Sn3Cu3S8 in R-3m, no. 166 | r²SCAN | DOS-weighted average of E − EF over occupied S 3p states -3.64 eV
UTeS in Pnma, no. 62 | r²SCAN | DOS-weighted average of E − EF over occupied Te 5p states -2.70 eV | per-atom electron population of the occupied S(3p) states 4.4 | DOS-weighted average of E − EF over occupied S 3p states -3.60 eV
WUC2 in Pnma, no. 62 | r²SCAN | DOS-weighted average of E − EF over occupied C 2p states -3.73 eV
CuLaAsP in Imm2, no. 44 | r²SCAN | DOS-weighted average of E − EF over occupied As 4s states -11.27 eV | per-atom electron population of the occupied As(4p) states 3.7 | DOS-weighted average of E − EF over occupied As 4p states -3.41 eV | per-atom electron population of the occupied P(3p) states 3.7 | DOS-weighted average of E − EF over occupied P 3p states -3.57 eV
TiMnTlS3 in Cmcm, no. 63 | r²SCAN | DOS-weighted average of E − EF over occupied Ti 3d states -2.86 eV | per-atom electron population of the occupied S(3p) states 4.8 | DOS-weighted average of E − EF over occupied S 3p states -3.80 eV
Cr2CeNa3Se6 in C2/m, no. 12 | r²SCAN | DOS-weighted average of E − EF over occupied Se 4p states -3.22 eV
NiNbRbS3 in P2_1/m, no. 11 | r²SCAN | DOS-weighted average of E − EF over occupied S 3p states -4.19 eV
Nb2CTeSe in P3m1, no. 156 | r2SCAN+rVV10 | DOS-weighted average of E − EF over occupied Te 5p states -3.34 eV | per-atom electron population of the occupied Se(4p) states 4.3 | DOS-weighted average of E − EF over occupied Se 4p states -3.27 eV
Sc4As3P in Cmmm, no. 65 | r²SCAN | DOS-weighted average of E − EF over occupied P 3p states -2.71 eV
AlCu3Te4 in P-43m, no. 215 | r²SCAN | DOS-weighted average of E − EF over occupied Te 5p states -2.91 eV
PdNi4La2P3 in P-4m2, no. 115 | r²SCAN | DOS-weighted average of E − EF over occupied Pd 4d states -3.23 eV | per-atom electron population of the occupied P(3p) states 3.8 | DOS-weighted average of E − EF over occupied P 3p states -4.20 eV
AuCu2SiSe4 in I-42m, no. 121 | r²SCAN | DOS-weighted average of E − EF over occupied Se 4p states -3.68 eV